a short-circuited Mo(110)/wurtzite Al0.67Sc0.33N(0001)/Mo(110) capacitor (8 cation planes thick, ordered alloy with zigzag chains of the rarer cation, bcc Mo strained to fit the film, abrupt single-domain model, with 1/3 H added for each outermost cation at its top interface, polarized away from the top interface, at the interface that the polarization points away from) was studied in r²SCAN+rVV10 (remark: not checked against measurements), where its interlayer spacing between the last cation layer of the film and the first electrode layer equals 2.65 angstrom, its interface-plane rumpling on the electrode side equals 0.27 angstrom, its area-normalized Bader charge of the adjacent half-electrode equals 4.76 e/nm², its average net Bader charge of the outermost H in the film equals -0.45 e, its average net Bader charge of the outermost N in the film equals -2.00 e and its z(outermost H) − z(outermost cations) in the film (z pointing outward) equals 1.94 angstrom.
Within DFT-HSE06, Ni on Bi's site in rhombohedral Bi2Te3 (R-3m) (remark: spin-orbit coupling matters here, and is left out; less sure for a partly filled d or f shell; a charge may not be stable; this method missed its lab check) is found to have an E(−2/−1) - E_VBM of 0.82 eV and an E_CBM - E(−2/−1) of 0.04 eV.
Within r²SCAN on r²SCAN+rVV10 geometries, one CH4 molecule in vitreous GeSe2 (at the minimum-energy site of one simulation cell, centre 1.9 Å from the closest atom of the guest-free glass, closest contact H···Se = 2.99 Å) (remark: not checked against measurements; a learned potential made the glass; counted from a lower form of the glass) is found to have a binding energy of the dissolved species in the host (free gas as zero, negative if bound) of 0.01 eV.
Within HSE06 at r²SCAN's lattice, a Na-for-Ga substitution (NaGa) in GaN (net charge 0, Cs with pseudo-C3v symmetry) is found to have an average Na–N bond length over 4 bonds to the defect Na of 2.218 angstrom.
a lone S atom on unsupported graphene having a 21.8° tilt boundary of pentagon-heptagon defects was studied in transition-state theory on RPBE-D3(0) on r²SCAN+rVV10 geometries (remark: not checked against measurements; bonds of the sheet break open; a lower site may be missing; the atom probably desorbs more easily than it passes; rough, by a factor of ten or more; no tunnelling), where its log10 of the jump frequency in s⁻¹ from the landing site over the through-membrane barrier at 25 °C equals -68.2 and its log10 of the jump frequency in s⁻¹ from the landing site over the through-membrane barrier at 400 °C equals -23.4.
the first intermediate in the aqueous cleavage of the Si-O bond of Si(OSiH3)(OH)2-OH (a cluster model of SiO2) by F⁻ with NH4⁺ (3 further explicit waters, etchant at 1 mol/L, its parts already together, associative path; at this point: adduct) was studied in ωB97M-V/SMD//B3LYP-D4, where its Si-O Wiberg bond order (bond to the leaving group) equals 0.63, its central Si atomic charge (IAO) equals 1.90 e, its q_IAO(leaving O) equals -0.86 e and its bond order (Wiberg) of the new Si–F linkage equals 0.47.
Within DFT-r2SCAN, Si on Al's site next to Si on Al's site in wurtzite AlN (P63mc) (charge 0, C1 but nearly Cs symmetry, local vibrational mode: the 2nd highest of 2, mostly of atoms other than the defect's Si and Si, in a phonon gap) (remark: its lab check passed, but had no case like this) is found to have a harmonic frequency shift Δω of the defect with a ³⁰Si–³⁰Si pair relative to ²⁸Si–²⁸Si of -0.9 1/cm.
a polar o-phase (Pca21) ZrO2 (101) film with 8 layers of metal ions and vacuum on both sides (polar axis along c, 3 O replaced by NH on each surface per 37 Å² cell) was studied in HSE06 on r²SCAN+rVV10 geometries (remark: not checked against measurements; it may have no barrier to the lower form; sensitive to the arrangement of H; only metastable; the k-mesh can miss a band edge), where its ionization energy I at the face with positive polarization charge equals 4.43 eV, its E_vac − E_VBM at the negative polar surface equals 6.11 eV, its P+ surface electron affinity equals 0.88 eV, its χ (P⁻ surface) equals 2.56 eV and its calculated electronic band gap (counting any surface states) equals 3.5 eV.
Within transition-state theory on RPBE with PBEsol's prefactor, a single In adatom at a close-packed step on the Nb(110) surface (remark: the same calculation in r2SCAN+rVV10 missed its lab check on barriers; the slab's magnetism may be an artefact; only a scale, as the barrier is under 3 kT) is found to have a terrace hopping rate per path at 25 °C of 9.5e+10 s⁻¹, a terrace hopping rate per path at 100 °C of 1.6e+11 s⁻¹, a terrace hopping rate per path at 250 °C of 2.8e+11 s⁻¹ and a terrace hopping rate per path at 400 °C of 3.8e+11 s⁻¹.
Bi on Y's site in cubic Y2O3 (Ia-3) (on the Y site with 6 O neighbours at a mean 2.28 Å, net spin 1 μB at charge -3 and 0 μB at charge -4) was studied in DD-r²SCAN (remark: one charge is never the lowest (negative U); it has rearranged away from the named sites; the same atoms are lower as another defect; such values missed their lab check), where its E_opt (vertical), electron photoionization to the conduction band from charge -4 equals 1.92 eV.
Within transition-state theory on r²SCAN+rVV10, the etch step (*O)2SiCl2 + HCl(g) → (*O)SiCl3 + *OH (HCl breaking the Si-O back bond; once the site has reacted with 1 HCl) on α-cristobalite SiO2(101) surface with a coverage of 4.9 Cl/nm² (periodic slab with a lateral area of 1.63 nm²) (remark: this method missed its lab check on barriers) is found to have a log₁₀ of the barrier-crossing rate (s⁻¹ per free site) from the gas phase at 25 °C and 1 Torr of -22.8, a log₁₀ of the barrier-crossing rate (s⁻¹ per free site) from the gas phase at 250 °C and 1 Torr of -12.3, a log₁₀ of the barrier-crossing rate (s⁻¹ per free site) from the gas phase at 600 °C and 1 Torr of -6.5 and a base-10 logarithm of the first-order rate constant in s⁻¹ for reaction of the adsorbed reactant at 25 °C of -15.8.
a capacitor stack at 0 V (film: wurtzite Zn0.67Mg0.33O (0001), both electrodes: Mo-terminated MoN (0001)) (8-cation-plane film, minority cations ordered in zigzag chains, NiAs-prototype MoN strained to the film's in-plane lattice, single domain) was studied in HSE06 band edges on the r²SCAN+rVV10 line-up (remark: this method missed its lab check; an interface reacted; carriers spilled into the film in r2SCAN+rVV10, so barriers and fields reflect a pinned band edge, not the interface), where its Φn (P pointing away from the interface) equals -0.03 eV, its n-type Schottky barrier with polarisation pointing towards the interface equals -0.43 eV, its hole injection barrier at the electrode from which the polarization points away equals 3.50 eV and its p-type Schottky barrier with polarisation pointing towards the interface equals 3.89 eV.
The etch step *GaCl2 + HCl(g) → *GaCl2-Cl + H (on 1 As), where Cl is shared with Ga (HCl splitting its H-Cl bond; once the site has reacted with 2 HCl) on bare GaAs(110) (1.35 nm² cell) was studied in transition-state theory on HSE06-D3(BJ)//r²SCAN+rVV10 (remark: not checked against measurements; the molecule first splits at other atoms), where its log₁₀ of the barrier-crossing rate (s⁻¹ per free site) from the gas phase at 25 °C and 1 Torr equals 4.6, its log₁₀ of the barrier-crossing rate (s⁻¹ per free site) from the gas phase at 250 °C and 1 Torr equals 3.7, its log₁₀ of the barrier-crossing rate (s⁻¹ per free site) from the gas phase at 600 °C and 1 Torr equals 3.3, its log10 of the barrier-crossing rate constant in s⁻¹, from an intermediate, at 25 °C equals -5.9, its log10 of the barrier-crossing rate constant in s⁻¹, from an intermediate, at 250 °C equals 2.2 and its log10 of the barrier-crossing rate constant in s⁻¹, from an intermediate, at 600 °C equals 6.5.
Within PBE0-D3(BJ)//ωB97X-D3(BJ), the gas-phase reaction SiCl(CH3)2(OCH3) + CH3OH → SiCl(CH3)(OCH3)2 + CH4 is found to have a reaction enthalpy ΔHr (298 K) of -106.6 kJ mol⁻¹.
An O atom (bonded to 1 In and 2 Ga; 2.27 Å from the defect) at interstitial H (charge +1; as a hydroxyl; nearest metals Ga at 2.4 Å, Zn at 2.5 Å, Ga at 2.8 Å, Zn at 2.9 Å and Ga at 3.1 Å) in amorphous multicomponent oxide with In, Ga and Zn cations in a mole ratio of 3:2:1 was studied in DFT-r2SCAN (remark: such values missed their lab check; a learned potential made the glass), where its oxygen-17 quadrupolar coupling C_Q equals 4.50 MHz and its EFG asymmetry parameter η equals 0.27.
Within r²SCAN+rVV10, an initially bare α-Al2O3(1-102) slab carrying 6.6 adsorbed HBr per nm² (lateral cell area of 1.22 nm²) (remark: a rebuilt layer, which a real surface needn't reach; from a provisional projection) is found to have a mean Al–O back-bond ICOHP on the unmodified surface (bonds that stay intact, surface Al later lifted and bonded to 2 added Br) of -6.09 eV and a post-modification average ICOHP of the intact back-bonds to O from a raised surface Al coordinated to 2 added Br of -5.54 eV.